Computed values

[DFT-PBEsol] polar orthorhombic (Pca21) Hf0.5Zr0.5O2 with Y on 12.5% of the cation sites and F on 6.25% of the anion sites, stress-free, one quasi-random Hf14Zr14Y4O60F4 cell, single domain, axis 1 the long one and 3 along the polarization as counted from fluorite (remark: not checked against measurements): elastic constant C44 = 79 GPa, elastic constant C55 = 78 GPa, elastic constant C66 = 110 GPa
[DFT-HSE06] polar Pca2₁ phase of HfO₂ with 12.5 cat.% Sc and 6.25 cat.% W, fully relaxed (zero stress), one Hf₂₆Sc₄W₂O₆₄ SQS realization, single ferroelectric domain, Voigt axes 1 ∥ long lattice vector and 3 ∥ P counted from fluorite (remark: not checked against measurements): elastic constant C44 = 91 GPa, elastic constant C55 = 73 GPa, elastic constant C66 = 116 GPa
[r²SCAN+rVV10] polar orthorhombic (Pca21) HfO2 with Ca on 3.12% of the cation sites and Mo on 3.12% of the cation sites, stress-free, one quasi-random Hf30CaMoO64 cell, single domain, axis 1 the long one and 3 along the polarization as counted from fluorite (remark: not checked against measurements): elastic constant C44 = 93 GPa, elastic constant C55 = 92 GPa, elastic constant C66 = 134 GPa
[DFT (LDA)] polar orthorhombic (Pca21) Hf0.5Zr0.5O2 with Ca on 3.12% of the cation sites and Ta on 6.25% of the cation sites, stress-free, one quasi-random Zr15Hf14Ta2CaO64 cell, single domain, axis 1 the long one and 3 along the polarization as counted from fluorite (remark: not checked against measurements): elastic constant C44 = 90 GPa, elastic constant C55 = 96 GPa, elastic constant C66 = 135 GPa